We ran GGA-PBEsol on η-Cu₂In (P6₃/mmc) and found that its E_f is 0.06 eV atom⁻¹. When it is measured, the formation enthalpy is -24 kJ/mol (η).
We ran GGA-PBEsol on Co₂Ni₃Pt₅Cu₆ (P1) (P1 configuration, 41% heteroatomic pairs) and found that its E_f is 0.01 eV atom⁻¹.
We ran GAM on Mg4STe3 (P3m1) and found that its E_f is -0.54 eV atom⁻¹.
We ran HSE06 on PbGeAs₂ (I-42d) (remark: doubtful: it includes the strain energy of another functional's geometry) and found that its E_f is 0.08 eV atom⁻¹.
When Nb₂WSiGe₅ (C2) is calculated with r²SCAN, the E_f is -0.19 eV atom⁻¹.
When Sn₇Ge₅ (Cm) is calculated with GGA-PBEsol, the E_f is 0.08 eV atom⁻¹.
When TiTaNbCo (F-43m) is calculated with TM, the E_f is -0.04 eV atom⁻¹.
When InYSe₂ (Cccm) is calculated with MACE-MPA-0 (machine-learned potential), the E_f is -1.09 eV atom⁻¹.